{"compound": "barium magnesium phosphide BaMg₂P₂", "space_group": "I4/mmm", "system": "Si replacing P (SiP), 1/18 substitution", "method": "HSE06 hybrid DFT", "remark": "doubtful: it includes the strain energy of another functional's geometry", "ΔE_sub [eV]": 2.66}
{"compound": "SiO₂", "space_group": "P6₃22", "system": "Se replacing Si (SeSi), 1/12 substitution", "method": "r2SCAN meta-GGA", "remark": "doubtful", "ΔE_sub [eV]": 9.35}